Simulation summary

Calculations on ZrMn6Sn4Ge2 in P6/mmm with r²SCAN with spin–orbit coupling yield an orbital moment of Mn for c-axis magnetisation of 0.017 μB and an orbital magnetic moment of manganese with spins along the a axis of 0.017 μB.